Relaxed structures from a DFT study of an As dangling bond (backed by two Ga) near the interface of Al2O3 on As-terminated GaAs(001)

They can include metastable forms and reference structures, such as a clean host or a free molecule. Learned potentials proposed many of the starting structures, and made any amorphous part.

A reaction's end (Al56As56FGa48H4O78, net moment 1 μB), relaxed in r2SCAN:
243
Lattice="11.3358 0 0 0 11.3358 0 -0.0883 -0.3394 31.3893" pbc="T T T"
As 10.061 3.911 0.198
As 3.626 3.545 0.264
As 1.134 6.524 0.295
As 7.502 7.29 0.342
As 0.864 0.373 0.393
H 0.016 5.354 0.416
As 10.307 9.997 0.562
As 4.831 10.118 0.735
As 6.532 0.549 0.945
Ga 8.483 5.354 1.564
Ga 11.253 2.441 1.732
Ga 2.698 5.251 1.726
Ga 5.332 2.642 1.764
Ga 0.018 8.027 1.838
Ga 5.859 8.152 1.904
Ga 2.743 10.979 1.912
Ga 8.55 10.888 2.098
As 7.042 3.907 3.043
As 4.217 6.709 3.093
As 1.347 3.826 3.227
As 9.838 6.673 3.205
As 4.112 1.123 3.315
As 9.903 1.124 3.314
As 1.426 9.442 3.275
As 7.123 9.495 3.48
Ga 5.632 5.292 4.544
Ga 8.402 2.532 4.637
Ga 11.264 5.251 4.627
Ga 2.726 2.494 4.748
Ga 2.848 8.034 4.669
Ga -0.006 10.933 4.664
Ga 5.597 10.994 4.705
Ga 8.524 8.025 4.786
As 1.367 1.005 6.116
As 7.049 1.062 6.073
As 4.239 3.896 6.05
As 9.849 3.876 6.081
As 1.386 6.641 6.056
As 7.019 6.632 6.089
As 4.206 9.514 6.077
As 9.931 9.517 6.1
Ga 11.268 2.425 7.503
Ga 5.626 2.458 7.495
Ga 2.806 5.259 7.506
Ga 8.443 5.253 7.534
Ga -0.001 8.083 7.503
Ga 5.625 8.094 7.497
Ga 2.796 10.92 7.529
Ga 8.474 10.937 7.497
As 4.232 1.015 8.908
As 9.885 1.004 8.928
As 1.384 3.823 8.904
As 7.042 3.829 8.934
As 4.212 6.682 8.916
As 9.884 6.682 8.903
As 1.392 9.488 8.93
As 7.054 9.501 8.902
Ga 2.814 2.417 10.349
Ga 5.628 5.258 10.336
Ga 11.299 5.252 10.319
Ga 8.452 8.068 10.348
Ga 5.646 10.923 10.339
Ga 8.471 2.416 10.352
Ga 2.788 8.067 10.361
Ga -0.027 10.904 10.35
As 1.421 0.971 11.747
As 9.868 3.871 11.739
As 4.22 9.483 11.733
As 9.871 9.479 11.743
As 7.078 0.991 11.755
As 4.22 3.868 11.756
As 1.379 6.627 11.762
As 7.053 6.62 11.777
Ga -0.006 2.451 13.081
Ga 5.695 2.475 13.137
Ga 2.796 5.24 13.244
Ga 5.583 8.022 13.151
Ga 11.244 8.012 13.154
Ga 2.844 10.883 13.207
Ga 8.488 10.896 13.197
Ga 8.456 5.218 13.277
As 4.325 1.04 14.503
As 9.944 1.06 14.484
As 1.351 9.395 14.527
As 7.003 9.417 14.529
As 1.378 3.767 14.58
As 7.075 3.759 14.712
As 9.898 6.631 14.684
As 4.21 6.677 14.682
Ga 0.079 11.001 15.845
Ga 5.732 10.959 15.942
Ga 2.857 2.355 15.964
Ga 8.406 8.071 16.036
Ga 8.593 2.324 16.135
Ga 5.523 5.112 16.094
Ga 11.279 5.08 16.089
Ga 2.657 8.008 16.108
As 9.482 10.046 17.11
As 3.703 10.109 17.161
As 7.613 0.379 17.448
As 1.837 0.535 17.367
As 10.116 3.541 17.547
As 3.974 3.875 17.492
As 7.026 6.616 17.517
As 1.317 6.496 17.586
H 0.227 7.544 17.706
H 5.003 2.803 17.809
Al 8.708 5.191 18.636
F 7.025 2.834 18.72
Al 10.079 9.912 19.436
Al 4.313 10.348 19.49
O 9.796 6.175 19.636
Al 6.43 7.441 19.721
O 10.942 8.416 19.949
O 5.387 0.401 20.021
O 5.15 8.827 20.036
O 2.74 2.047 20.225
O 2.315 7.665 20.209
O 8.491 10.158 20.161
O 2.654 10.432 20.19
Al 7.352 0.166 20.276
O 8.245 4.472 20.268
O 0.122 10.728 20.344
Al 1.524 0.648 20.414
Al 7.219 3.086 20.425
O 5.147 6.341 20.435
Al 1.263 9.18 20.374
Al 4.456 1.876 20.54
O 5.383 3.362 20.473
Al 1.541 6.009 20.451
O 8.354 1.615 20.563
O 0.301 2.015 20.593
O 0.366 4.672 20.566
O 2.839 4.778 20.703
Al 3.995 7.656 20.701
O 7.789 7.787 20.774
Al 1.561 3.353 20.876
Al 9.932 4.808 20.921
Al 9.638 7.466 20.875
Al 4.563 4.793 21.105
Al 10.03 1.728 21.275
Al 7.913 9.266 21.858
O 9.794 3.327 22.079
O 9.785 6.131 22.135
O 7.212 10.935 22.087
O 9.647 8.928 22.163
O 1.111 9.146 22.15
O 1.803 0.659 22.277
O 4.4 1.734 22.317
O 1.356 6.43 22.335
O 7.001 2.924 22.428
O 3.815 7.764 22.439
Al 10.965 10.151 22.385
O 10.205 0.44 22.476
O 1.533 3.493 22.826
O 4.817 4.604 22.831
Al 2.094 7.935 22.942
Al 3.435 0.439 23.015
O 4.153 10.279 23.017
O 6.716 8.55 23.167
Al 5.461 2.747 23.305
Al 8.518 3.114 23.274
Al 4.976 8.85 23.267
Al 1.378 1.863 23.523
Al 1.332 5.138 23.531
Al 7.506 0.288 23.698
Al 9.534 5.972 23.83
O 8.645 1.614 24.147
O 11.196 10.354 24.19
O 6.017 0.947 24.344
O 8.482 4.546 24.296
Al 10.05 0.469 24.444
O 2.758 1.188 24.491
O 11.12 5.401 24.549
O 2.746 5.666 24.514
O 8.768 7.414 24.459
O 8.657 10.475 24.531
O -0.002 1.837 24.57
Al 4.6 5.104 24.552
O 2.071 8.486 24.63
Al 6.765 7.697 24.812
O 5.041 3.374 24.893
O 4.957 8.273 24.941
O 6.288 5.971 25.024
Al 9.138 8.945 25.294
Al 0.798 9.525 25.358
Al 7.51 4.899 25.772
Al 3.499 9.025 25.769
Al 5.636 0.384 25.962
O 4.26 10.618 25.981
Al 2.868 0.557 26.153
Al 0.013 2.007 26.326
Al 10.844 5.128 26.332
Al 2.703 6.07 26.289
O 7.606 8.553 26.258
O 10.745 8.773 26.272
O 4.096 5.034 26.436
O 1.917 10.358 26.367
O 10.308 0.579 26.498
O 9.023 5.591 26.584
Al 4.755 3.405 26.659
O 4.488 1.552 26.817
O 1.714 1.867 26.826
O 6.997 0.083 26.931
O 10.678 3.501 26.939
O 6.576 3.87 26.947
O 1.108 5.667 26.918
O 3.166 7.695 26.934
Al 7.749 8.414 27.977
Al 11.139 8.722 28.072
Al 10.343 0.369 28.256
O 3.762 3.164 28.417
Al 8.862 5.636 28.36
O 7.472 6.743 28.501
Al 6.955 0.153 28.638
Al 1.764 2.386 28.553
O 9.438 8.639 28.61
Al 4.466 1.416 28.716
Al 6.838 3.581 28.701
O 10.555 5.521 28.737
O 1.049 7.645 28.671
Al 2.975 7.721 28.726
O 0.206 10.382 28.653
O 11.197 1.819 28.776
Al 1.051 5.767 28.842
Al 10.587 3.581 28.935
O 8.533 3.983 28.886
O 5.16 -0.219 29.009
O 6.261 1.949 28.997
O 8.821 0.063 29.124
O 2.679 0.908 29.075
O 1.096 3.93 29.099
O 2.913 5.922 29.075
O 7.143 9.547 29.223
O 4.87 7.804 29.264
O 5.682 4.868 29.376
O 2.957 9.442 29.357
Al 1.767 10.763 29.533
Al 3.914 4.508 29.608
Al 6.125 6.576 29.72
Al 4.768 9.557 29.719
Al 8.836 9.768 29.929
H 6.832 0.371 30.878

A reaction's end (Al56As56FGa48H4O78, net moment 1 μB), relaxed in r2SCAN under constraints:
243
Lattice="11.3358 0 0 0 11.3358 0 -0.0883 -0.3394 31.3893" pbc="T T T"
As 10.052 3.902 0.196
As 3.628 3.544 0.263
As 1.134 6.522 0.295
As 7.501 7.286 0.342
As 0.864 0.371 0.393
H 0.016 5.363 0.411
As 10.307 9.994 0.562
As 4.831 10.116 0.736
As 6.533 0.547 0.945
Ga 8.483 5.349 1.563
Ga 11.25 2.438 1.731
Ga 2.696 5.247 1.727
Ga 5.332 2.639 1.765
Ga 0.018 8.024 1.84
Ga 5.859 8.148 1.903
Ga 2.743 10.977 1.912
Ga 8.549 10.885 2.098
As 7.042 3.904 3.045
As 4.216 6.705 3.094
As 1.345 3.822 3.227
As 9.837 6.669 3.204
As 4.111 1.12 3.315
As 9.903 1.12 3.315
As 1.426 9.44 3.276
As 7.122 9.491 3.48
Ga 5.631 5.288 4.545
Ga 8.401 2.528 4.638
Ga 11.262 5.247 4.628
Ga 2.723 2.489 4.749
Ga 2.847 8.03 4.67
Ga -0.007 10.928 4.666
Ga 5.596 10.99 4.705
Ga 8.523 8.021 4.786
As 1.365 1 6.118
As 7.048 1.057 6.074
As 4.237 3.892 6.051
As 9.848 3.872 6.083
As 1.384 6.636 6.056
As 7.018 6.627 6.09
As 4.205 9.51 6.078
As 9.93 9.512 6.101
Ga 11.267 2.421 7.505
Ga 5.624 2.453 7.496
Ga 8.441 5.248 7.535
Ga 2.805 5.253 7.507
Ga -0.003 8.078 7.504
Ga 5.624 8.089 7.499
Ga 2.795 10.915 7.531
Ga 8.473 10.932 7.498
As 4.231 1.01 8.91
As 9.883 0.999 8.929
As 1.383 3.818 8.906
As 7.041 3.823 8.935
As 4.21 6.676 8.917
As 9.883 6.677 8.905
As 1.391 9.482 8.931
As 7.053 9.496 8.904
Ga 11.298 5.247 10.321
Ga 5.627 5.252 10.337
Ga 5.645 10.918 10.341
Ga 2.813 2.412 10.351
Ga 8.47 2.411 10.353
Ga 2.787 8.062 10.362
Ga 8.45 8.063 10.35
Ga -0.029 10.899 10.351
As 1.419 0.966 11.749
As 9.867 3.866 11.741
As 4.219 9.477 11.735
As 9.87 9.473 11.745
As 7.077 0.985 11.757
As 4.218 3.863 11.759
As 1.378 6.621 11.765
As 7.052 6.614 11.779
Ga -0.008 2.446 13.083
Ga 5.695 2.471 13.14
Ga 2.795 5.235 13.247
Ga 5.581 8.014 13.151
Ga 11.242 8.005 13.156
Ga 2.842 10.877 13.207
Ga 8.487 10.891 13.199
Ga 8.455 5.212 13.28
As 4.322 1.035 14.502
As 9.941 1.057 14.487
As 1.349 9.389 14.528
As 7.002 9.409 14.528
As 1.375 3.762 14.583
As 7.075 3.754 14.716
As 9.898 6.625 14.688
As 4.21 6.669 14.685
Ga 0.077 10.998 15.845
Ga 5.727 10.949 15.937
Ga 2.855 2.35 15.964
Ga 8.403 8.063 16.039
Ga 8.591 2.32 16.143
Ga 5.523 5.104 16.1
Ga 11.277 5.073 16.096
Ga 2.657 8.002 16.108
As 9.48 10.04 17.111
As 3.7 10.104 17.162
As 7.607 0.366 17.441
As 1.835 0.53 17.367
As 3.98 3.858 17.497
As 7.025 6.611 17.521
As 10.115 3.536 17.556
As 1.32 6.49 17.588
H 0.23 7.537 17.713
H 5.005 2.779 17.805
F 7.055 2.944 18.701
Al 8.699 5.181 18.65
Al 10.08 9.915 19.436
Al 4.314 10.349 19.488
O 9.798 6.176 19.634
Al 6.432 7.444 19.721
O 10.944 8.42 19.946
O 5.388 0.405 20.017
O 5.152 8.83 20.036
O 2.74 2.048 20.225
O 2.318 7.668 20.207
O 8.494 10.167 20.161
O 2.655 10.436 20.19
Al 7.351 0.17 20.277
O 8.245 4.495 20.3
O 0.123 10.73 20.346
Al 1.524 0.651 20.414
Al 7.221 3.104 20.423
Al 1.545 6.011 20.448
O 5.149 6.342 20.435
Al 1.265 9.182 20.373
O 8.346 1.628 20.548
Al 4.454 1.875 20.54
O 5.385 3.359 20.471
O 0.3 2.017 20.591
O 0.369 4.675 20.567
O 2.841 4.779 20.7
Al 3.997 7.658 20.702
O 7.791 7.794 20.772
Al 1.561 3.355 20.876
Al 9.938 4.816 20.928
Al 9.64 7.469 20.871
Al 4.565 4.792 21.101
Al 10.026 1.734 21.27
Al 7.916 9.271 21.858
O 9.797 3.328 22.081
O 9.796 6.141 22.138
O 1.112 9.149 22.149
O 7.213 10.941 22.086
O 9.65 8.934 22.16
O 1.802 0.663 22.277
O 4.4 1.735 22.317
O 1.361 6.432 22.333
O 7.002 2.925 22.429
O 3.818 7.766 22.439
Al 10.966 10.158 22.382
O 10.2 0.445 22.471
O 1.534 3.496 22.825
O 4.818 4.603 22.828
Al 2.096 7.938 22.94
Al 3.434 0.441 23.016
O 4.15 10.281 23.017
O 6.717 8.555 23.165
Al 5.461 2.752 23.302
Al 8.519 3.119 23.274
Al 4.977 8.854 23.266
Al 1.378 1.867 23.523
Al 1.333 5.141 23.53
Al 7.507 0.293 23.698
Al 9.536 5.978 23.83
O 8.644 1.619 24.148
O 11.199 10.362 24.186
O 6.016 0.946 24.345
O 8.483 4.552 24.294
Al 10.05 0.474 24.442
O 2.758 1.191 24.491
Al 4.6 5.106 24.549
O 11.121 5.406 24.549
O 2.748 5.669 24.512
O 8.767 7.419 24.457
O 8.659 10.479 24.529
O -0.003 1.842 24.57
O 2.071 8.489 24.629
Al 6.765 7.7 24.811
O 5.042 3.376 24.891
O 4.958 8.278 24.94
O 6.287 5.974 25.021
Al 9.137 8.949 25.294
Al 0.797 9.53 25.354
Al 7.51 4.903 25.77
Al 3.498 9.028 25.769
Al 5.637 0.386 25.963
O 4.26 10.621 25.983
Al 2.868 0.56 26.153
Al 0.014 2.01 26.327
Al 10.844 5.132 26.332
Al 2.705 6.072 26.288
O 7.605 8.556 26.258
O 10.745 8.777 26.268
O 4.097 5.035 26.435
O 1.917 10.36 26.365
O 10.309 0.581 26.496
O 9.023 5.595 26.582
Al 4.756 3.407 26.656
O 4.49 1.555 26.817
O 1.715 1.871 26.825
O 6.997 0.084 26.932
O 10.678 3.505 26.937
O 6.577 3.873 26.944
O 1.11 5.668 26.916
O 3.167 7.697 26.933
Al 7.749 8.417 27.977
Al 11.14 8.725 28.068
Al 10.344 0.372 28.254
O 3.758 3.166 28.418
Al 8.863 5.64 28.358
O 7.471 6.745 28.5
Al 6.956 0.155 28.639
Al 1.769 2.391 28.552
O 9.439 8.641 28.608
Al 4.466 1.418 28.716
Al 6.838 3.583 28.699
O 10.556 5.523 28.734
O 1.049 7.647 28.668
Al 2.975 7.724 28.724
O 0.205 10.384 28.652
O 11.197 1.822 28.772
Al 1.052 5.77 28.839
Al 10.588 3.583 28.932
O 8.533 3.987 28.885
O 5.161 -0.217 29.011
O 6.26 1.952 28.996
O 8.822 0.065 29.124
O 2.679 0.909 29.073
O 1.096 3.933 29.098
O 2.913 5.924 29.073
O 7.144 9.549 29.223
O 4.87 7.806 29.263
O 5.681 4.869 29.373
O 2.956 9.444 29.356
Al 1.766 10.765 29.531
Al 3.914 4.51 29.608
Al 6.125 6.577 29.719
Al 4.767 9.559 29.719
Al 8.838 9.769 29.927
H 6.834 0.367 30.879

A reaction's end (Al56As56FGa48H4O78, net moment 1 μB), relaxed in r2SCAN:
243
Lattice="11.3358 0 0 0 11.3358 0 -0.0883 -0.3394 31.3893" pbc="T T T"
As 10.134 3.98 0.204
As 3.619 3.551 0.27
As 1.221 6.611 0.298
As 7.498 7.296 0.342
As 0.865 0.375 0.393
H 11.24 5.135 0.378
As 10.308 9.999 0.565
As 4.829 10.121 0.737
As 6.53 0.553 0.944
Ga 8.484 5.369 1.572
Ga 11.276 2.446 1.737
Ga 2.707 5.275 1.727
Ga 5.331 2.647 1.764
Ga 0.042 8.038 1.842
Ga 5.861 8.16 1.909
Ga 2.745 10.985 1.914
Ga 8.553 10.895 2.097
As 7.046 3.914 3.041
As 4.228 6.718 3.106
As 1.359 3.839 3.229
As 9.851 6.682 3.202
As 4.116 1.13 3.317
As 9.907 1.137 3.308
As 1.431 9.459 3.289
As 7.129 9.503 3.482
Ga 8.408 2.542 4.636
Ga 5.644 5.302 4.55
Ga 11.27 5.258 4.629
Ga 2.854 8.045 4.675
Ga -0.002 10.951 4.669
Ga 5.603 11.003 4.707
Ga 2.737 2.508 4.751
Ga 8.537 8.038 4.785
As 1.374 1.02 6.119
As 7.056 1.071 6.073
As 4.249 3.906 6.055
As 9.854 3.884 6.083
As 1.391 6.649 6.058
As 7.032 6.642 6.09
As 4.213 9.524 6.082
As 9.938 9.53 6.103
Ga 11.273 2.436 7.507
Ga 5.633 2.466 7.499
Ga 2.812 5.267 7.508
Ga 8.45 5.261 7.537
Ga 0.004 8.093 7.505
Ga 5.634 8.102 7.499
Ga 2.801 10.93 7.531
Ga 8.479 10.947 7.5
As 4.238 1.024 8.91
As 9.89 1.013 8.93
As 1.39 3.832 8.907
As 7.049 3.837 8.937
As 4.218 6.69 8.917
As 9.891 6.691 8.905
As 1.397 9.496 8.931
As 7.06 9.51 8.905
Ga 5.633 5.264 10.338
Ga 11.304 5.26 10.322
Ga 5.651 10.931 10.342
Ga 2.819 2.424 10.351
Ga 8.476 2.424 10.355
Ga 2.794 8.075 10.362
Ga 8.456 8.075 10.35
Ga -0.023 10.911 10.352
As 1.425 0.977 11.749
As 9.873 3.879 11.742
As 4.225 9.491 11.735
As 9.875 9.485 11.745
As 7.082 0.998 11.757
As 4.224 3.875 11.759
As 1.385 6.634 11.765
As 7.057 6.627 11.779
Ga -0.003 2.457 13.083
Ga 5.699 2.482 13.14
Ga 2.799 5.247 13.247
Ga 5.587 8.027 13.152
Ga 11.247 8.018 13.156
Ga 2.847 10.889 13.209
Ga 8.491 10.901 13.199
Ga 8.459 5.224 13.279
As 4.328 1.046 14.505
As 9.948 1.065 14.486
As 1.354 9.4 14.528
As 7.005 9.422 14.531
As 1.381 3.772 14.582
As 7.079 3.765 14.714
As 9.9 6.637 14.685
As 4.213 6.682 14.685
Ga 0.081 11.006 15.847
Ga 5.733 10.963 15.944
Ga 2.86 2.361 15.967
Ga 8.408 8.075 16.038
Ga 8.595 2.328 16.137
Ga 5.525 5.116 16.096
Ga 11.28 5.084 16.09
Ga 2.657 8.011 16.11
As 9.484 10.049 17.111
As 3.703 10.113 17.162
As 7.615 0.383 17.449
As 1.839 0.54 17.368
As 10.119 3.543 17.548
As 3.976 3.88 17.496
As 7.028 6.619 17.519
As 1.315 6.501 17.587
H 0.223 7.546 17.707
H 5.005 2.807 17.81
Al 8.709 5.192 18.637
F 7.026 2.835 18.719
Al 10.076 9.912 19.437
Al 4.311 10.347 19.491
O 9.795 6.175 19.638
Al 6.428 7.44 19.722
O 10.939 8.417 19.948
O 5.386 0.4 20.021
O 5.147 8.826 20.037
O 2.738 2.045 20.226
O 2.312 7.664 20.212
O 8.488 10.156 20.161
O 2.651 10.431 20.19
Al 7.35 0.165 20.277
O 8.244 4.472 20.268
O 0.119 10.727 20.347
Al 1.522 0.647 20.415
Al 7.217 3.086 20.425
O 5.144 6.339 20.436
Al 1.26 9.178 20.375
Al 4.453 1.875 20.541
O 5.381 3.361 20.474
Al 1.54 6.007 20.455
O 8.351 1.615 20.564
O 0.298 2.014 20.594
O 0.364 4.671 20.568
O 2.837 4.776 20.705
Al 3.992 7.655 20.703
O 7.786 7.786 20.777
Al 1.558 3.351 20.878
Al 9.93 4.808 20.923
Al 9.636 7.466 20.875
Al 4.561 4.791 21.106
Al 10.027 1.727 21.276
Al 7.91 9.264 21.86
O 9.791 3.326 22.081
O 9.781 6.13 22.136
O 7.209 10.933 22.088
O 9.645 8.927 22.164
O 1.108 9.144 22.151
O 1.8 0.657 22.278
O 4.397 1.732 22.317
O 1.353 6.428 22.337
O 6.998 2.922 22.429
O 3.812 7.762 22.441
Al 10.962 10.15 22.386
O 10.202 0.438 22.478
O 1.529 3.491 22.827
O 4.814 4.602 22.832
Al 2.091 7.933 22.943
Al 3.431 0.436 23.015
O 4.15 10.278 23.016
O 6.712 8.549 23.169
Al 5.458 2.743 23.306
Al 8.515 3.112 23.274
Al 4.972 8.848 23.269
Al 1.374 1.86 23.524
Al 1.328 5.135 23.532
Al 7.503 0.287 23.698
Al 9.529 5.97 23.83
O 8.641 1.612 24.148
O 11.192 10.351 24.191
O 6.013 0.946 24.345
O 8.477 4.544 24.297
Al 10.046 0.466 24.445
O 2.755 1.185 24.492
O 11.114 5.398 24.548
O 2.741 5.664 24.516
O 8.764 7.412 24.46
O 8.653 10.473 24.531
O -0.006 1.834 24.572
Al 4.595 5.101 24.552
O 2.067 8.483 24.632
Al 6.761 7.694 24.814
O 5.035 3.371 24.893
O 4.953 8.271 24.944
O 6.283 5.969 25.025
Al 9.133 8.943 25.295
Al 0.793 9.521 25.359
Al 7.504 4.896 25.772
Al 3.493 9.021 25.773
Al 5.632 0.381 25.962
O 4.256 10.615 25.981
Al 2.864 0.553 26.153
Al 0.008 2.001 26.329
Al 10.837 5.123 26.329
Al 2.698 6.067 26.291
O 7.602 8.55 26.261
O 10.74 8.77 26.273
O 4.091 5.03 26.438
O 1.913 10.354 26.369
O 10.303 0.572 26.497
O 9.018 5.587 26.585
Al 4.749 3.402 26.658
O 4.484 1.549 26.817
O 1.71 1.863 26.826
O 6.992 0.08 26.932
O 10.67 3.497 26.937
O 6.57 3.866 26.946
O 1.101 5.661 26.915
O 3.159 7.692 26.939
Al 7.745 8.409 27.979
Al 11.134 8.716 28.073
Al 10.338 0.362 28.255
O 3.756 3.159 28.419
Al 8.856 5.63 28.361
O 7.466 6.738 28.503
Al 6.95 0.147 28.638
Al 1.761 2.382 28.553
O 9.434 8.634 28.613
Al 4.462 1.411 28.716
Al 6.831 3.577 28.699
O 10.548 5.515 28.739
O 1.041 7.637 28.672
Al 2.966 7.716 28.732
O 0.201 10.376 28.655
O 11.19 1.813 28.771
Al 1.043 5.758 28.836
Al 10.578 3.572 28.93
O 8.527 3.976 28.885
O 5.155 -0.224 29.009
O 6.255 1.944 28.997
O 8.817 0.058 29.126
O 2.675 0.904 29.076
O 1.089 3.924 29.096
O 2.904 5.913 29.071
O 7.138 9.543 29.223
O 4.862 7.798 29.268
O 5.677 4.863 29.378
O 2.951 9.439 29.356
Al 1.762 10.759 29.533
Al 3.909 4.504 29.609
Al 6.12 6.572 29.723
Al 4.761 9.552 29.72
Al 8.831 9.762 29.932
H 6.829 0.372 30.876
